DFT results

We ran B3LYP on SrTiO$_{3}$ (Amm2, no. 38) and found that its calculated energy band gap is 3.69 eV. As measured, SrTiO3 (cubic perovskite) has a band gap of 3.3 eV (stated as direct at zone centre).
When Ca substituting for In in wolframite-type InVO4 (P2/c) (1 in 4) is calculated with GGA-PBEsol, the energy of substitution is -1.64 eV.
We ran MACE-MPA-0+D3(BJ) (machine-learned potential) on a phosphorus dopant on a boron site (P$_\text{B}$) (site 1 of 5) in MgB$_{7}$ (C2/m, no. 12) (1 in 56) and found that its energy of substitution is 1.94 eV.
We ran GGA-PBEsol on LaPtAs (P-6m2) and found that its θ$_{D}$ from the mean sound velocity is 247.1 K.
We ran HSE06+D3(BJ) on an atomically thin sheet of ordered W$_{0.6}$Mo$_{0.4}$S$_{2}$ (Cm, no. 8) (2 layers) and found that its calculated energy band gap is 1.74 eV.
We ran r²SCAN on In$_{5}$Ga$_{2}$P$_{5}$As$_{2}$ (Cm, no. 8) and found that its lattice parameter along the a axis is 7.147 angstrom, its lattice parameter b is 4.126 angstrom and its lattice parameter c is 23.76 angstrom.
When the (110) surface of PdNiCu (I4mm) (5.6 Å film) is calculated with GGA-PBEsol, the net spin moment is 0.29 μB/atom.
When the (110) surface of Ag$_{2}$HgGeS$_{2}$Se$_{2}$ (Fmm2, no. 42) (14.4 Å film) is calculated with HSE, the ionization energy is 6.51 eV.
When the (001) surface of Sc$_{8}$Ta (I4/mmm, no. 139) (6.7 Å film) is calculated with HSE03 (remark: doubtful: it includes the strain energy of another functional's geometry), the E$_{surf}$ is 1.30 J m-2.
When a neutral strontium vacancy defect (Vac$_\text{Sr}$) (next to 2 Ag, 2 Ge and 8 Si) in Sr$_{2}$AgGeSi$_{2}$ (Fmmm, no. 69) (24-atom cell, from the pure elements) is calculated with r²SCAN, the E$_{form}$ is 3.60 eV.
When a neutral zirconium vacancy defect (Vac$_\text{Zr}$) (14-fold site) in Zr$_{3}$ZnN (Cmcm, no. 63) (30-atom cell) is calculated with HISS, the electronic DOS in a window of about ±0.4 eV centered on the Fermi energy is 0.498 states/eV per atom.
When the (110) surface of NbNiAl2 (P4/mmm) (10.1 Å film) is calculated with WC (remark: doubtful: it includes the strain energy of another functional's geometry), the E$_{surf}$ is 1.94 J m-2.
We ran r²SCAN on the (110) surface of Ba3Au3Ag2 (Cmcm) (8.8 Å film) and found that its work function Φ is 2.39 eV.
We ran PBEsol+D3(BJ) on the (100) surface of AgPb$_{2}$ClBr$_{4}$ (C2/m, no. 12) (5.9 Å film) and found that its ionization energy is 5.81 eV.
When the (001) surface of ScAsSe (Pnma, no. 62) (4.5 Å film) is calculated with LDA (remark: doubtful: it includes the strain energy of another functional's geometry), the E$_{surf}$ is 0.63 J m-2.
When Cd$_{3}$HgBeSTe$_{4}$ (Pm, no. 6) is calculated with r²SCAN, the mean interatomic distance between cadmium and its 4 nearest neighbouring atoms is 2.745 angstrom and the mean interatomic distance between mercury and its 4 nearest neighbouring atoms is 2.766 angstrom.